Mg3Zn3Se5Te (P3m1)
functional: SevenNet-l3i5 (machine-learned potential)
incompressibility: 47 GPa

Ti2MoPd (P4/mmm)
functional: PBEsol
incompressibility: 179 GPa

Al4 W1 (I4/m)
functional: PET-MAD-S 1.6 (machine-learned potential)
remark: doubtful: the cell is unstable against strain in DFT
incompressibility: 129 GPa

Al1 Ni2 Ta1 (P4/mmm)
functional: PBEsol
incompressibility: 199 GPa

Co3 Mo1 Nb2 (R-3m)
functional: PBEsol
incompressibility: 252 GPa

B8 Mn1 Re1 (P2/m), on the lattice of MnFeB8
functional: PET-OMat-S (machine-learned potential)
incompressibility: 365 GPa

Au2 Nb2 Ta1 (I4/mmm), on the lattice of Nb2VAu2
functional: HSE06
incompressibility: 248 GPa

Mg3 Pd8 Pt1 (R-3m)
functional: PBEsol
incompressibility: 146 GPa

O1 Ra1 (F-43m)
functional: GAM
incompressibility: 42 GPa

BaPbCl (R-3m)
functional: r²SCAN+D3(BJ)
incompressibility: 34 GPa

C2 In2 Nb1 Zr3 (P3m1)
functional: r²SCAN
incompressibility: 133 GPa

Se2 Sn1 (R-3m), on the lattice of ZrSe2
functional: r²SCAN+D3(BJ)
incompressibility: 34 GPa

BaIrF6 (R-3m)
functional: SevenNet-0 (machine-learned potential)
incompressibility: 47 GPa

Al1 Pd5 (Pmmn)
functional: PBEsol
incompressibility: 197 GPa

Co5 Pd2 Pt2 (C2/m)
functional: EAM (force field)
incompressibility: 213 GPa

Al1 Ni1 Ti1 (P6_3/mmc)
functional: HSE06
incompressibility: 147 GPa

Ba2IrRhAs2F2 (P-4m2)
functional: PET-MAD-S 1.6 (machine-learned potential)
incompressibility: 68 GPa

Al2 Mg1 Se4 (Ima2), C2 order
functional: PET-OMat-S (machine-learned potential)
incompressibility: 39 GPa

FeB-type ZrGe
functional: PBEsol
incompressibility: 138 GPa

Au3 Ca4 Sb1 (I4/mmm)
functional: HSE06
incompressibility: 48 GPa

Al3 Co1 Hf3 Rh2 (P-62m)
functional: SevenNet-0 (machine-learned potential)
remark: doubtful: it relaxed to a cell whose proportions differ from the given one's by over 8%
incompressibility: 148 GPa

BeCdZnSe3 (Imm2)
functional: PET-OMAD-S (machine-learned potential)
incompressibility: 62 GPa

Ir2CdGa (Fm-3m)
functional: PBEsol
incompressibility: 224 GPa

As4 B1 Ga3 (Cm)
functional: PBEsol
incompressibility: 81 GPa